Simulation summary

compound; space group; theory; result
ordered RbK0.5Na0.5PtC2; Cm; r2SCAN; theoretical E_gap 0.94 eV
HfNbVN3; P312; r2SCAN; E_form -1.27 eV/atom